DFT results

cubic Rb2TiF6 [Fm-3m], neutral Ti interstitial, 36-atom cell, from the pure elements by SevenNet-0 (machine-learned potential) → defect formation enthalpy ΔHf 1.27 eV
ordered RbPt2Se0.5S2.5 [Cm] by PET-OMat-S+D3(BJ) (machine-learned potential) → ΔHf -0.70 eV atom⁻¹
(111)-oriented alpha-Po surface, film 11.4 angstroms in thickness by HSE12s (remark: doubtful) → N(E) within ~0.2 eV of EF 0.706 states/eV per atom
La2Pd2Sn, (100) film, about 12 Å thick (on the ordered crystal's own axes) by r2SCAN → E_vac − EF 2.49 eV
MoVSe4 [Pmma], Cl replacing Se (next to 1 Mo and 2 V), 12.5% Cl doping by LDA → N(E) within ~0.4 eV of EF 0.397 states/eV per atom, M_tot per cell 0.000 μB, maximum atom-resolved spin moment 0.000 μB
CaMg5Se6 [C2/m], neutral Se vacancy (site 1 of 2), 36-atom simulation cell, with respect to the elemental phases by PET-OMAD-S (machine-learned potential) → defect formation enthalpy ΔHf 3.88 eV
Na2YScSe4 [P2/m], neutral Y vacancy, cell size N_atoms = 32 by DD-RSH-CAM → calculated energy gap between occupied and unoccupied states 0.000 eV, M_tot per cell 3 μB, maximum atom-resolved spin moment 0.491 μB
MoGeO2 [R-3m] by PBEsol → minimum optical phonon frequency ω_min at the Γ point (imaginary modes negative) 75.74 cm^-1
Fr2Na3Br5 [C2/m] by PBEsol (remark: without LO-TO splitting) → ω_max(Γ) 169 cm^-1
ScInTe2 [R3m], Bi replacing Te (site 1 of 2), site fraction 1/14 by HISS → N(E) within ~0.4 eV of EF 0.095 states/eV per atom
ordered Cd0.75Hg0.25S [P-43m] by LDA → calculated widest gap in the density of states around EF 0.416 eV, calculated energy gap between occupied and unoccupied states 0.416 eV
VMoO5 [P4/n], Ta replacing Mo, site fraction 1/4 by PBEsol → N(E) within ~0.4 eV of EF 0.256 states/eV per atom, M_tot per cell 0.000 μB, maximum atom-resolved spin moment 0.000 μB
WAl12 [Im-3], Pb substituting for Al, 1 in 24 by r2SCAN → N(E) within ~0.4 eV of EF 0.297 states/eV per atom
Ru [R-3m] by r²SCAN+SOC → N(E) within ~0.2 eV of EF 0.837 states/eV per atom, ⟨vF⟩ 5.538 10⁵ m/s
Y8GaSb3Te4 [R-3m], neutral Ga-on-Sb antisite, 32-atom cell, from the pure elements by PBEsol → defect formation enthalpy ΔHf 1.45 eV
SnTeS4 [P2/m], sheet, 4 layers by HSE06+D3 → cleaving energy 0.22 J/m²
SrLaO4 [C2/m] by PBEsol → ΔHf -2.39 eV atom⁻¹
SrNiAl2 [R3m], (11-20) surface, 10.5 Å film by r²SCAN+rVV10 → E_vac − EF 3.50 eV
Cs2TcCl4I2 [I4/mmm], neutral Tc vacancy, cell size N_atoms = 36 by r2SCAN → N(E) within ~0.4 eV of EF 0.634 states/eV per atom
CuInHfSe4 [Imma], neutral In vacancy, cell size N_atoms = 28 by r2SCAN → average outward movement of the atoms coordinating the defect site -0.033 Å, largest displacement magnitude among host-lattice atoms 0.196 Å
Mg2AuAg [P4/mmm], neutral Au antisite on the Ag site, 32-atom simulation cell, with respect to the elemental phases by r²SCAN-L (remark: doubtful: it includes the strain energy of another functional's geometry) → defect formation enthalpy ΔHf -0.77 eV
La4AlSbSe2 [P2/m] by PBEsol → volume 29.9 Å³/atom
(100)-oriented Ca2SnTe3 surface [Immm], film 8.9 angstroms in thickness by PET-OMat-S (machine-learned potential) → E_surf 0.40 J/m²
(100)-oriented NpFe2Si2 surface [I4/mmm], film 7.8 angstroms in thickness by PBEsol (remark: doubtful) → total magnetic moment per atom 0.30 μ_B/atom